HSE06 predicts that Ga on Si's site in diamond cubic Si (Fd-3m) (remark: this charge state isn't settled) has a d$_{min}$(Ga–Si), q = +1 of 2.36 Å and an off-center displacement of Ga (charge state +1) of 0.05 Å. r2SCAN predicts that Ga substituting for C in β-silicon carbide (remark: this charge state isn't settled) has a d$_{min}$(Ga–Si), q = +3 of 2.24 Å, an off-center displacement of Ga (charge state +3) of 0.10 Å, a d$_{min}$(Ga–Si), q = +2 of 2.24 Å, an off-center displacement of Ga (charge state +2) of 0.00 Å, a d$_{min}$(Ga–Si), q = +1 of 2.18 Å and an off-center displacement of Ga (charge state +1) of 0.05 Å.